DFT results

GdTaB4 (space group P6/mmm) | DFT-r2SCAN | shear modulus G 219.1 GPa | E 498 GPa
W3Mo2Te6Cl6 (space group Cm, monoclinic) | r2SCAN+rVV10 | net spin moment 0.00 μ_B/atom
Mn2OBr2 (space group I4/mmm, tetragonal) | r2SCAN+U | net spin moment 0.00 μ_B/atom
Rb2NaGdF6 (space group I4/m, tetragonal) | r2SCAN+rVV10 (remark: the magnetic order is undecided) | net spin moment 0.70 μ_B/atom
K2MgGeS4 (space group I-42m, tetragonal) | G0W0 from r2SCAN, before the exciton | computed E_g (G0W0, no excitonic correction) 4.92 eV
W3Ni3C (space group Fd-3m), compare: mixture | DFT (LDA) | band gap calculated within the local density approximation 0.00 eV
Ba2PaN2 (space group P-3m1, trigonal) | vdW-DF-cx | ΔE_f -1.12 eV/atom
Mg2In2Se5 (space group P1, triclinic) | r2SCAN+rVV10 | atomic volume 27.8 Å3/atom
Cd2NiO2(BO3) (space group Pbam) | r2SCAN+U | density 6.25 g/cm3 | energy relative to the most stable decomposition products 61 meV per atom
TiNbS2 (space group P-3m1, trigonal) | DFT-PBE | net spin moment 0.00 μ_B/atom
LuYO2I2 (space group R3m, rhombohedral) | DFT-r2SCAN | r2SCAN electronic dielectric constant 4.47
UCuSb2 (space group P2_1/m, monoclinic) | DFT-r2SCAN | abs((N_↑ − N_↓)/(N_↑ + N_↓)) at E_F 68 %
FeCoPt2 (space group P4/mmm, tetragonal) | DFT-PBE | ΔE_f -0.18 eV/atom
Cs2AgTaS4 (space group Fddd) | DFT-PBE | ΔE_f -1.11 eV/atom
NaAlVO4 (space group C2/m, monoclinic) | the learned potential PET-OMATPES, at its own relaxed structure and not DFT's | volume from machine-learning force field relaxation without DFT refinement 9.53 Å3/atom | formation energy after relaxation with a machine-learned potential only -2.680 eV/atom | distance to the convex hull for the structure optimised solely with a machine-learnt potential 85 meV per atom
NaMgBO3 (space group C2/c, monoclinic) | DFT-PBE | net spin moment 0.00 μ_B/atom
Pd3Se5Cl (space group P-1, triclinic) | r2SCAN+rVV10 | atomic volume 22.0 Å3/atom
ordered RbI0.8Br0.2 (space group P-6m2, hexagonal) | r2SCAN+rVV10 | atomic volume 46.9 Å3/atom
CsRhF4 (space group I4/mcm, tetragonal) | DFT-HSE06 | computed E_g (direct) 2.55 eV
Sr2FeSbO6 (space group C2/m, monoclinic) | DFT-HSE06 | net spin moment 0.00 μ_B/atom
CaPtIn (space group Pnma, orthorhombic) | DFT-PBE | density 8.44 g/cm3 | cohesive energy E_c 4.08 eV/atom | electronic density of states at the Fermi level N(E_F) 0.46 per eV per atom
MgPt2Bi (space group Fm-3m, cubic) | DFT-r2SCAN | atomic volume 18.6 Å3/atom
RbFeAlF7 (space group P4mm) | DFT-r2SCAN | ΔE_f -3.21 eV/atom
CsTl4F5 (space group C2/m, monoclinic) | DFT-r2SCAN | density 7.62 g/cm3 | energy relative to the most stable decomposition products 49 meV per atom | cohesive energy E_c 3.37 eV/atom